Simulation summary

r²SCAN+rVV10 predicts that Pt substituting for Cd in Ag2CdSiS4 [Pmn21] (1 in 4) (remark: doubtful: it includes the strain energy of another functional's geometry) has a substitution energy of 2.62 eV.
DFT (LDA) gives an As atom occupying a Te lattice site (AsTe) in Ag2SrTe2 [I4/mmm] (1 in 18) (remark: doubtful: it includes the strain energy of another functional's geometry) a substitution energy of 0.82 eV.
DFT-r2SCAN gives Pt substituting for Ca (11-fold site) in Ca3SiO [Imma] (1 in 18) a substitution energy of 1.36 eV.
DFT (LDA) gives an In atom occupying an Al lattice site (InAl) (site 1 of 2) in AlGa2P3 [P3m1] (1 in 8) (remark: doubtful: it includes the strain energy of another functional's geometry) a substitution energy of 0.87 eV.